triclinic Nb₂NiTe₂O₁₀ in #2
functional: r2SCAN+U
mean atomic volume: 12.7 Å³ per atom

hexagonal RuRe₃Y₂ in #194
functional: r2SCAN meta-GGA
mean atomic volume: 18.3 Å³ per atom

hexagonal Ir₃ScB₂ in #191
functional: r2SCAN meta-GGA
mean atomic volume: 12.8 Å³ per atom

rhombohedral In₃Se₂ in #166
functional: r2SCAN meta-GGA
mean atomic volume: 27.0 Å³ per atom